Calculations on BaSrHf3S8 (barium strontium hafnium sulfide) (space group Cm) with DFT-HSE06 yield an a of 14.60 Å, a cell length b of 7.618 Å, a c lattice constant of 6.521 Å, a density ρ of 4.907 g cm⁻³, an average distance from each atom to its closest neighbor of 2.593 Å and a lattice parameter β (conventional cell) of 108.4 °.
Calculations on Pt2CuAl3 (space group P4/mmm) with HISS yield a computed energy gap of 0.00 eV.
Calculations on Y2H2SeS3 (space group Pm) (+1.5% strain applied along the [010] axis) with optB88-vdW yield a computed minimum vertical band gap of 2.198 eV.
With SevenNet-l3i5 (machine-learned potential), we obtain for La2CuGe (space group Fm-3m) a mean atomic volume of 25.5 Å³ per atom.
Calculations on Sc3Ga2Al2N7 (scandium gallium aluminum nitride) (space group R-3m) with DFT-HSE06 (remark: without LO-TO splitting) yield an ω_max(Γ) of 776 1/cm.
Measurements on SnTe (phase not stated) find a band gap of 0.3 eV (4.2 K, direct, band order inverted at L). With HISS+SOC, we obtain for SnTe (tin monotelluride) (space group Pnma) a computed energy gap of 0.50 eV.
With DFT-PBEsol, we obtain for B4N2PAs (space group R3m) a density of states within about 0.2 eV of the Fermi energy of 0.048 states/eV per atom, a shear modulus (VRH average) of 134.6 GPa, a VRH Young's modulus of 331.5 GPa, an elastic tensor component C11 of 338.4 GPa, an elastic tensor component C12 of 129.9 GPa and an elastic tensor component C13 of 95.98 GPa.
Calculations on In5GaAsPSb4 (space group Cm) with DFT-PBEsol yield a lowest ω_opt(Γ) (< 0 if imaginary) of 30.45 1/cm.
Calculations on spinel magnesium indium selenide with AM05 yield a ΔEf of -0.69 eV per atom.
Calculations on intermetallic ScCuSn (space group P63mc) with DFT-r2SCAN yield a mean atomic volume of 19.1 Å³ per atom.
With DFT-r2SCAN, we obtain for Be2Cd3STe4 (space group Imm2) a mean atomic volume of 27.5 Å³ per atom.
With DFT-HSE06, we obtain for Mg3MoAs4 (magnesium molybdenum arsenide) (space group Pmn21) a mean atomic volume of 26.1 Å³ per atom.